Calculated properties

When Ba3Rh2Sn3 (Cmcm, No. 63) is calculated with r²SCAN, the interband imaginary permittivity ε″ at 3 eV is 7.3 and the interband imaginary permittivity ε″ at 5 eV is 5.1.

When Ca2YCu (P4mm, No. 99) is calculated with r²SCAN, the interband imaginary permittivity ε″ at 3 eV is 3.7 and the interband imaginary permittivity ε″ at 5 eV is 4.6.

When LaNiGa (C2/m, No. 12) is calculated with r²SCAN, the interband imaginary permittivity ε″ at 3 eV is 15 and the interband imaginary permittivity ε″ at 5 eV is 7.2.

When MgAu7 (Fm-3m) is calculated with r²SCAN, the interband imaginary permittivity ε″ at 3 eV is 8.9 and the interband imaginary permittivity ε″ at 5 eV is 4.6.

We ran r2SCAN+rVV10 on LaYBi (I4/mmm) and found that its interband imaginary permittivity ε″ at 3 eV is 11 and its interband imaginary permittivity ε″ at 5 eV is 9.8.

We ran r²SCAN on ScZn3 (Cmcm, No. 63) and found that its interband imaginary permittivity ε″ at 3 eV is 13 and its interband imaginary permittivity ε″ at 5 eV is 9.8.

We ran r²SCAN on Ca3SiN (Pm-3m, No. 221) and found that its interband imaginary permittivity ε″ at 3 eV is 4.8 and its interband imaginary permittivity ε″ at 5 eV is 5.4.

When TiPd5Cu2 (Pbam, No. 55) is calculated with r²SCAN, the interband imaginary permittivity ε″ at 0.5 eV is 58, the interband imaginary permittivity ε″ at 0.75 eV is 47, the interband imaginary permittivity ε″ at 1 eV is 45, the interband imaginary permittivity ε″ at 1.25 eV is 58, the interband imaginary permittivity ε″ at 1.5 eV is 47 and the interband imaginary permittivity ε″ at 2 eV is 33.

When Ca2Rh2In3Sn (Cm, No. 8) is calculated with r²SCAN, the interband imaginary permittivity ε″ at 0.5 eV is 43, the interband imaginary permittivity ε″ at 0.75 eV is 33, the interband imaginary permittivity ε″ at 1 eV is 26, the interband imaginary permittivity ε″ at 1.25 eV is 25, the interband imaginary permittivity ε″ at 1.5 eV is 15 and the interband imaginary permittivity ε″ at 2 eV is 11.

When Ti4PdSi (P4/mcc, No. 124) is calculated with r²SCAN, the interband imaginary permittivity ε″ at 3 eV is 16 and the interband imaginary permittivity ε″ at 5 eV is 8.1.

We ran r²SCAN on YNi2In5 (Immm, No. 71) and found that its interband imaginary permittivity ε″ at 0.5 eV is 36, its interband imaginary permittivity ε″ at 0.75 eV is 38, its interband imaginary permittivity ε″ at 1 eV is 37, its interband imaginary permittivity ε″ at 1.25 eV is 30, its interband imaginary permittivity ε″ at 1.5 eV is 30 and its interband imaginary permittivity ε″ at 2 eV is 25.

We ran r²SCAN on Sr2InGe (P21/m) and found that its interband imaginary permittivity ε″ at 0.5 eV is 3.5, its interband imaginary permittivity ε″ at 0.75 eV is 5.7, its interband imaginary permittivity ε″ at 1 eV is 7.7, its interband imaginary permittivity ε″ at 1.25 eV is 13, its interband imaginary permittivity ε″ at 1.5 eV is 12 and its interband imaginary permittivity ε″ at 2 eV is 18.

We ran r²SCAN on YMg5Pd6 (P2/m, No. 10) and found that its interband imaginary permittivity ε″ at 0.5 eV is 78, its interband imaginary permittivity ε″ at 0.75 eV is 40, its interband imaginary permittivity ε″ at 1 eV is 24, its interband imaginary permittivity ε″ at 1.25 eV is 15, its interband imaginary permittivity ε″ at 1.5 eV is 11 and its interband imaginary permittivity ε″ at 2 eV is 10.

When La3Pd4Au2 (C2/m) is calculated with r²SCAN, the interband imaginary permittivity ε″ at 3 eV is 14 and the interband imaginary permittivity ε″ at 5 eV is 7.0.

We ran r2SCAN+rVV10 on Ba6Bi2ON (Fm-3m, No. 225) and found that its interband imaginary permittivity ε″ at 0.5 eV is 8.0, its interband imaginary permittivity ε″ at 0.75 eV is 7.2, its interband imaginary permittivity ε″ at 1 eV is 5.2, its interband imaginary permittivity ε″ at 1.25 eV is 1.7, its interband imaginary permittivity ε″ at 1.5 eV is 0.58 and its interband imaginary permittivity ε″ at 2 eV is 3.1.

When Chevrel-phase TbMo6S8 is calculated with r²SCAN, the interband imaginary permittivity ε″ at 0.5 eV is 7.5, the interband imaginary permittivity ε″ at 0.75 eV is 3.1, the interband imaginary permittivity ε″ at 1 eV is 2.2, the interband imaginary permittivity ε″ at 1.25 eV is 1.7, the interband imaginary permittivity ε″ at 1.5 eV is 4.9 and the interband imaginary permittivity ε″ at 2 eV is 14.

When Cr3Mn (Immm, No. 71) is calculated with r²SCAN, the interband imaginary permittivity ε″ at 0.5 eV is 46, the interband imaginary permittivity ε″ at 0.75 eV is 31, the interband imaginary permittivity ε″ at 1 eV is 22, the interband imaginary permittivity ε″ at 1.25 eV is 16, the interband imaginary permittivity ε″ at 1.5 eV is 19 and the interband imaginary permittivity ε″ at 2 eV is 14.

We ran r²SCAN on MnPt2Zn (I4/mmm) and found that its interband imaginary permittivity ε″ at 0.5 eV is 17, its interband imaginary permittivity ε″ at 0.75 eV is 21, its interband imaginary permittivity ε″ at 1 eV is 51, its interband imaginary permittivity ε″ at 1.25 eV is 52, its interband imaginary permittivity ε″ at 1.5 eV is 36 and its interband imaginary permittivity ε″ at 2 eV is 28.

We ran r²SCAN on Hf3Mn (Immm, No. 71) and found that its interband imaginary permittivity ε″ at 3 eV is 20 and its interband imaginary permittivity ε″ at 5 eV is 10.

When Ca2YAg3 (P4/mmm, No. 123) is calculated with r²SCAN, the interband imaginary permittivity ε″ at 3 eV is 4.4 and the interband imaginary permittivity ε″ at 5 eV is 3.3.

We ran r²SCAN on Y2Ir4GaSn3 (P-4m2, No. 115) and found that its interband imaginary permittivity ε″ at 0.5 eV is 54, its interband imaginary permittivity ε″ at 0.75 eV is 41, its interband imaginary permittivity ε″ at 1 eV is 27, its interband imaginary permittivity ε″ at 1.25 eV is 24, its interband imaginary permittivity ε″ at 1.5 eV is 20 and its interband imaginary permittivity ε″ at 2 eV is 16.

When Y2RhPt (P4/mmm) is calculated with r²SCAN, the interband imaginary permittivity ε″ at 3 eV is 7.3 and the interband imaginary permittivity ε″ at 5 eV is 9.7.

When Pt2AuGa4 (C2/m, No. 12) is calculated with r²SCAN, the interband imaginary permittivity ε″ at 3 eV is 15 and the interband imaginary permittivity ε″ at 5 eV is 6.2.

We ran r²SCAN on Ca4Cd3In (I4/mmm, No. 139) and found that its interband imaginary permittivity ε″ at 0.5 eV is 57, its interband imaginary permittivity ε″ at 0.75 eV is 18, its interband imaginary permittivity ε″ at 1 eV is 8.9, its interband imaginary permittivity ε″ at 1.25 eV is 5.9, its interband imaginary permittivity ε″ at 1.5 eV is 5.2 and its interband imaginary permittivity ε″ at 2 eV is 9.1.

When VNi2P3 (Pmc2_1, No. 26) is calculated with r²SCAN, the interband imaginary permittivity ε″ at 0.5 eV is 59, the interband imaginary permittivity ε″ at 0.75 eV is 40, the interband imaginary permittivity ε″ at 1 eV is 34, the interband imaginary permittivity ε″ at 1.25 eV is 26, the interband imaginary permittivity ε″ at 1.5 eV is 23 and the interband imaginary permittivity ε″ at 2 eV is 18.

When ScPd2Sb (Pmmn, No. 59) is calculated with r²SCAN, the interband imaginary permittivity ε″ at 3 eV is 13 and the interband imaginary permittivity ε″ at 5 eV is 11.

When RbKHg2As2 (P-3m1, No. 164) is calculated with r2SCAN+rVV10, the interband imaginary permittivity ε″ at 0.5 eV is 12, the interband imaginary permittivity ε″ at 0.75 eV is 8.2, the interband imaginary permittivity ε″ at 1 eV is 7.7, the interband imaginary permittivity ε″ at 1.25 eV is 7.1, the interband imaginary permittivity ε″ at 1.5 eV is 5.6 and the interband imaginary permittivity ε″ at 2 eV is 4.8.

We ran r²SCAN on Y2Ni2Ga (Cmmm, No. 65) and found that its interband imaginary permittivity ε″ at 3 eV is 11 and its interband imaginary permittivity ε″ at 5 eV is 6.6.

When dhcp La (P6_3/mmc, No. 194) is calculated with r²SCAN, the interband imaginary permittivity ε″ at 0.5 eV is 119, the interband imaginary permittivity ε″ at 0.75 eV is 65, the interband imaginary permittivity ε″ at 1 eV is 58, the interband imaginary permittivity ε″ at 1.25 eV is 41, the interband imaginary permittivity ε″ at 1.5 eV is 32 and the interband imaginary permittivity ε″ at 2 eV is 23.

When BaLa2Ag2Sn2 (R-3m, No. 166) is calculated with r²SCAN, the interband imaginary permittivity ε″ at 0.5 eV is 15, the interband imaginary permittivity ε″ at 0.75 eV is 9.2, the interband imaginary permittivity ε″ at 1 eV is 12, the interband imaginary permittivity ε″ at 1.25 eV is 21, the interband imaginary permittivity ε″ at 1.5 eV is 27 and the interband imaginary permittivity ε″ at 2 eV is 27.

We ran r²SCAN on Sc3Cu2Ag (P4/mmm, No. 123) and found that its interband imaginary permittivity ε″ at 3 eV is 8.1 and its interband imaginary permittivity ε″ at 5 eV is 7.8.

When Ti2NbSe6 (C2/m, No. 12) is calculated with r2SCAN+rVV10, the interband imaginary permittivity ε″ at 0.5 eV is 15, the interband imaginary permittivity ε″ at 0.75 eV is 11, the interband imaginary permittivity ε″ at 1 eV is 13, the interband imaginary permittivity ε″ at 1.25 eV is 16, the interband imaginary permittivity ε″ at 1.5 eV is 16 and the interband imaginary permittivity ε″ at 2 eV is 5.3.